When CsLuO2 (R-3m) is calculated with DFT (PBEsol), the cell volume per atom is 17.2 Å^3/atom.
We ran r2SCAN+rVV10 on Hf2TiS6 (P-31m, no. 162) and found that its cell volume per atom is 21.3 Å^3/atom.
We ran SevenNet-l3i5 (machine-learned potential) on W2NbGe2 (P4/mbm) (remark: without LO-TO splitting) and found that its maximum zone-center phonon frequency (no LO-TO splitting) is 246 1/cm.
We ran WC on KO (Cmce) (+1.5% uniaxial strain along [100], other dimensions held) and found that its theoretical energy gap is 2.39 eV.